Simulation summary

hexagonal Pd2Si [P-62m], unsupported Ø 1.24 nm nanowire with [0001] axial orientation, made, 30-atom Pd20Si10 repeat unit
functional: r2SCAN
remark: not checked against measurements
energy per atom relative to the bulk crystal at 0 K: 0.507 eV/atom
energy relative to bulk, normalised to the nominal surface area (T = 0 K): 1.78 J/m2

trigonal Pt2Al3 [P-3m1], unsupported (10-10) film with a thickness of 0.8 nm, made, 7-layer slab, Al-terminated on both sides
functional: PBEsol on rescaled r2SCAN geometries
remark: not checked against measurements
formation energy per atom relative to the bulk compound at 0 K (chemical potential of excess atoms taken from aluminum metal): 0.353 eV/atom
nominal-area surface energy γ (0 K, excess atoms at the chemical potential of bulk Al metal): 1.43 J/m2

Mo2N [I41/amd], free-standing 1.19 nm thick (001) film, 18 atomic layers
functional: r2SCAN
remark: not checked against measurements
energy per atom relative to the bulk crystal at 0 K: 0.230 eV/atom
energy relative to bulk, normalised to the nominal surface area (T = 0 K): 1.83 J/m2

TiSi [Pnma], free-standing 1.06 nm diameter [001] nanowire, 30 atoms per repeat, as Ti15Si15
functional: r2SCAN
remark: not checked against measurements; magnetic here, unlike the bulk, perhaps spuriously
energy per atom relative to the bulk crystal at 0 K: 0.682 eV/atom
energy relative to bulk, normalised to the nominal surface area (T = 0 K): 1.97 J/m2

cubic Nb3Al [Pm-3n], unsupported Ø 0.46 nm nanowire with [110] axial orientation, made, 7-atom Al2Nb5 repeat unit
functional: RPBE on rescaled r2SCAN geometries
remark: not checked against measurements
formation energy per atom relative to the bulk compound at 0 K (chemical potential of excess atoms taken from aluminum metal): 2.003 eV/atom
nominal-area surface energy γ (0 K, excess atoms at the chemical potential of bulk Al metal): 2.07 J/m2

trigonal Pd2Al3 [P-3m1], unsupported (11-20) film with a thickness of 0.21 nm, made, number of atomic layers N = 1
functional: r2SCAN
remark: not checked against measurements
energy per atom relative to the bulk crystal at 0 K: 1.321 eV/atom
energy relative to bulk, normalised to the nominal surface area (T = 0 K): 1.40 J/m2

hexagonal Re [P6_3/mmc], unsupported (0001) film with a thickness of 1.78 nm, made, 8-layer slab
functional: RPBE on rescaled r2SCAN geometries
remark: not checked against measurements
energy per atom relative to the bulk crystal at 0 K: 0.251 eV/atom
energy relative to bulk, normalised to the nominal surface area (T = 0 K): 2.40 J/m2

cubic PtAl2 [Fm-3m], unsupported Ø 0.47 nm nanowire with [100] axial orientation, made, 6-atom Al4Pt2 repeat unit
functional: PBEsol on rescaled r2SCAN geometries
remark: not checked against measurements
energy per atom relative to the bulk crystal at 0 K: 1.567 eV/atom
energy relative to bulk, normalised to the nominal surface area (T = 0 K): 1.73 J/m2